Calculated properties

HfGe2 (space group Cmcm), (001) surface, 3.8 Å film; GGA-PBEsol; DOS near EF (about ±0.2 eV) 0.774 states/eV per atom